Computed values

ZrAgAl (P-62m), (10-10) surface, 11.7 Å film by HSE06 → density of states within about 0.2 eV of the Fermi level 0.625 states/eV per atom
IrRhNi2Al4 (R-3m), (11-20) surface, 6.2 Å film by r2SCAN → density of states within about 0.2 eV of the Fermi level 0.445 states/eV per atom
CeSi2 (No. 141) by r2SCAN → density of states within about 0.2 eV of the Fermi level 1.488 states/eV per atom
Mo3N2 (R-3m), (10-11) surface, 7.3 Å film by HSE12s → density of states within about 0.2 eV of the Fermi level 0.416 states/eV per atom
(001) CrB-type MnB surface, film thickness 8.8 Å by r2SCAN → density of states within about 0.2 eV of the Fermi level 0.343 states/eV per atom, spin polarisation near the Fermi level -3.74 %, largest spin moment on one atom 3.134 μB
ScFe4As2 (P42/mnm), (100) surface, 3.5 Å film by PBEsol → density of states within about 0.2 eV of the Fermi level 0.902 states/eV per atom, spin polarisation near the Fermi level 0.72 %, largest spin moment on one atom 2.476 μB
Mn2Au3Al (No. 99) by PBEsol → density of states within about 0.2 eV of the Fermi level 0.587 states/eV per atom, spin polarisation near the Fermi level -47.32 %, largest spin moment on one atom 3.955 μB
(001) La5Ir2 surface (No. 15), film thickness 10.9 Å by MS1 → density of states within about 0.2 eV of the Fermi level 1.095 states/eV per atom
Ni2AuCu8, thin (001)-oriented layer, thickness t ≈ 11 Å (ordered-cell indices), Pt substitution at the outermost Cu sites by OFR2 → density of states within about 0.2 eV of the Fermi level 0.626 states/eV per atom
(100) La4Cu2O surface (No. 139), film thickness 9.8 Å by BLYP → density of states within about 0.2 eV of the Fermi level 1.045 states/eV per atom
Ti3Co2Cu (No. 123) by PBEsol → density of states within about 0.2 eV of the Fermi level 1.182 states/eV per atom, largest spin moment on one atom 0.000 μB
(001) Ti5O2 surface (No. 15), film thickness 13.4 Å by SOGGA → density of states within about 0.2 eV of the Fermi level 0.776 states/eV per atom
(100) TaIr surface (No. 51), film thickness 20.6 Å by r2SCAN → density of states within about 0.2 eV of the Fermi level 0.641 states/eV per atom
Ag4CuIn (P3m1), (11-20) surface, 5.9 Å film by PBEsol (remark: doubtful) → density of states within about 0.2 eV of the Fermi level 0.382 states/eV per atom
HfVS2Se2 (Cm), sheet, 2 layers by LDA → density of states within about 0.2 eV of the Fermi level 0.567 states/eV per atom, spin polarisation near the Fermi level 77.35 %, largest spin moment on one atom 1.048 μB
(11-20) SrCa8Pd6 surface (No. 148), film thickness 8.6 Å by PBEsol → density of states within about 0.2 eV of the Fermi level 0.345 states/eV per atom